Computed values

[GGA-PBE] KO4I (space group F-43m): electron effective mass m* = 0.61 mₑ
[GGA-PBE] ZrHf2SiO8 (space group Cm): mean distance d_avg of the 8 nearest atoms from the Si site = 2.329 Å
[EAM (force field)] Co7Fe (space group Fmmm), -2% equibiaxial strain in (010): ΔE vs. the undeformed cell = 3.847 meV per atom, average in-plane stress (tensile positive) = -3.222 GPa
[GGA-PBEsol] TiTlCsBr6 (space group P3m1): electron effective mass m* = 1.83 mₑ